glassy aluminum magnesium silicon boron oxide (Mg/(Al+Mg+Si+B) = 0.24, Si/(Al+Mg+Si+B) = 0.17, B/(Al+Mg+Si+B) = 0.05) / r2SCAN+rVV10 (remark: a learned potential made the glass) / harmonic heat capacity (100 K): 0.248 J/(g K) / harmonic heat capacity (150 K): 0.425 J/(g K) / harmonic heat capacity (200 K): 0.578 J/(g K) / harmonic heat capacity (250 K): 0.703 J/(g K) / harmonic heat capacity (300 K): 0.802 J/(g K) / harmonic heat capacity (400 K): 0.942 J/(g K)
melt-quenched amorphous Fe-B-Ni-C (12 at.% B, 12 at.% Ni and 8 at.% C, balance Fe) / r²SCAN (remark: a learned potential made the glass) / harmonic heat capacity (500 K): 0.499 J/(g K) / harmonic heat capacity (600 K): 0.507 J/(g K)
glassy Te-Sn (11 at.% Sn, balance Te) / r2SCAN+rVV10 (remark: a learned potential made the glass) / harmonic heat capacity (500 K): 0.196 J/(g K) / harmonic heat capacity (600 K): 0.196 J/(g K)
amorphous Fe68B32 / r²SCAN (remark: a learned potential made the glass) / harmonic heat capacity (500 K): 0.555 J/(g K) / harmonic heat capacity (600 K): 0.568 J/(g K)
glassy tin indium tungsten oxide (In/(Sn+In+W) = 0.44, W/(Sn+In+W) = 0.09) / r2SCAN+rVV10 (remark: a learned potential made the glass) / harmonic heat capacity (100 K): 0.157 J/(g K) / harmonic heat capacity (150 K): 0.229 J/(g K) / harmonic heat capacity (200 K): 0.285 J/(g K) / harmonic heat capacity (250 K): 0.327 J/(g K) / harmonic heat capacity (300 K): 0.358 J/(g K) / harmonic heat capacity (400 K): 0.397 J/(g K)
glassy niobium tantalum titanium oxide (Nb<sub>0.78</sub>Ta<sub>0.15</sub>Ti<sub>0.07</sub>O<sub>2.465</sub>) / r2SCAN+rVV10 (remark: a learned potential made the glass) / harmonic heat capacity (500 K): 0.535 J/(g K) / harmonic heat capacity (600 K): 0.554 J/(g K)
glassy silicon titanium lanthanum strontium oxide (Ti/(Si+Ti+La+Sr) = 0.25, La/(Si+Ti+La+Sr) = 0.16, Sr/(Si+Ti+La+Sr) = 0.09) / r2SCAN+rVV10 (remark: a learned potential made the glass) / harmonic heat capacity (500 K): 0.693 J/(g K) / harmonic heat capacity (600 K): 0.727 J/(g K)
glassy zinc gallium tungsten oxide (Ga/(Zn+Ga+W) = 0.2, W/(Zn+Ga+W) = 0.2) / r2SCAN+rVV10 (remark: a learned potential made the glass) / harmonic heat capacity (100 K): 0.199 J/(g K) / harmonic heat capacity (150 K): 0.280 J/(g K) / harmonic heat capacity (200 K): 0.340 J/(g K) / harmonic heat capacity (250 K): 0.386 J/(g K) / harmonic heat capacity (300 K): 0.419 J/(g K) / harmonic heat capacity (400 K): 0.463 J/(g K)
glassy SiYCaON (23.2 at.% Si, 15.2 at.% Y, 3.8 at.% Ca, 27.1 at.% O and 30.6 at.% N) / r2SCAN+rVV10 (remark: a learned potential made the glass) / harmonic heat capacity (100 K): 0.201 J/(g K) / harmonic heat capacity (150 K): 0.315 J/(g K) / harmonic heat capacity (200 K): 0.409 J/(g K) / harmonic heat capacity (250 K): 0.486 J/(g K) / harmonic heat capacity (300 K): 0.547 J/(g K) / harmonic heat capacity (400 K): 0.633 J/(g K)
glassy SiAlMgBON (26.1 at.% Si, 6.4 at.% Al, 5.6 at.% Mg, 4.7 at.% B, 22.3 at.% O and 34.9 at.% N) / r2SCAN+rVV10 (remark: a learned potential made the glass) / harmonic heat capacity (500 K): 1.00 J/(g K) / harmonic heat capacity (600 K): 1.07 J/(g K)
amorphous Co75B19C6 / r²SCAN (remark: a learned potential made the glass) / harmonic heat capacity (500 K): 0.496 J/(g K) / harmonic heat capacity (600 K): 0.506 J/(g K)
glassy silicon aluminum oxide (Al/(Si+Al) = 0.33) / r2SCAN+rVV10 (remark: a learned potential made the glass) / harmonic heat capacity (100 K): 0.264 J/(g K) / harmonic heat capacity (150 K): 0.420 J/(g K) / harmonic heat capacity (200 K): 0.552 J/(g K) / harmonic heat capacity (250 K): 0.662 J/(g K) / harmonic heat capacity (300 K): 0.753 J/(g K) / harmonic heat capacity (400 K): 0.891 J/(g K)
glassy Te-As-Ge-Si (30 at.% As, 11 at.% Ge and 11 at.% Si, balance Te) / r2SCAN+rVV10 (remark: a learned potential made the glass) / harmonic heat capacity (500 K): 0.258 J/(g K) / harmonic heat capacity (600 K): 0.259 J/(g K)
glassy Se-Ge-Te (25 at.% Ge and 12 at.% Te, balance Se) / r2SCAN+rVV10 (remark: a learned potential made the glass) / harmonic heat capacity (500 K): 0.294 J/(g K) / harmonic heat capacity (600 K): 0.295 J/(g K)
melt-quenched amorphous Fe-Nb-Ta (5 at.% Nb and 5 at.% Ta, balance Fe) / r²SCAN (remark: a learned potential made the glass; some cells are partly ordered) / harmonic heat capacity (100 K): 0.215 J/(g K) / harmonic heat capacity (150 K): 0.289 J/(g K) / harmonic heat capacity (200 K): 0.327 J/(g K) / harmonic heat capacity (250 K): 0.347 J/(g K) / harmonic heat capacity (300 K): 0.359 J/(g K) / harmonic heat capacity (400 K): 0.372 J/(g K)
glassy HfScZrON (23.9 at.% Hf, 10.5 at.% Sc, 3 at.% Zr, 48.8 at.% O and 13.8 at.% N) / r2SCAN+rVV10 (remark: a learned potential made the glass) / harmonic heat capacity (500 K): 0.373 J/(g K) / harmonic heat capacity (600 K): 0.385 J/(g K)